Within HSE06 on r2SCAN+rVV10 geometries, Hf0.5Zr0.5O2:Lu (Pca2₁, 6.25% cation-site substitution, 1.56% of O sites vacant for charge balance) (uniform cation-plane-crossing switching path through Pbcm (oxygen crosses), (111) film, ε_biax = +2%, one quasirandom Hf15Zr15Lu2O63 cell) is found to have a theoretical band-gap energy (at the transition state) of 4.89 eV.